Q: What does DFT-PBEsol give for Ta4MoC5 (tantalum molybdenum carbide) in No. 166 ((10-10) in-plane biaxial strain of -1.5%)?
A: The N(E) within ~0.2 eV of E_F is 0.357 states/eV per atom, the energy difference ΔE with respect to the unstrained lattice is 11.02 meV/atom and the mean biaxial stress (tension positive) is -10.92 GPa.